When CoAgCu3 (space group Imm2) is calculated with PBE, the density of states within about 0.2 eV of the Fermi level is 0.899 states/eV per atom, the spin polarisation near the Fermi level is -64.59 % and the largest spin moment on one atom is 1.619 μB.
We ran r²SCAN on L12 PtNi3 (space group Pm-3m) and found that its magnetic moment is 0.7 μB/atom. When it is measured, the saturation moment per atom is 0.415 μB (Cu3Au type, 0 K, ordered state).